r2SCAN gives Cu₈ScSi₈U₃ [I4mm] (remark: doubtful: it includes the strain energy of another functional's geometry) an E_f of -0.37 eV per atom. LDA gives Co3Ga2Ge2 [Immm] (remark: doubtful: it includes the strain energy of another functional's geometry) an E_f of -0.26 eV per atom.